DFT results

crystal	space group	case	theory	result
MgCd4S2Se3	Imm2	+3% biaxial strain in the (001) plane, other dimensions held	HSE06	calculated electronic band gap 1.84 eV
W4Se5Te3	P3m1	+3% uniaxial strain along [1-100], other dimensions held	rVV10	lowest Γ-point phonon frequency excluding acoustic modes (imaginary reported as negative) 12.50 cm-1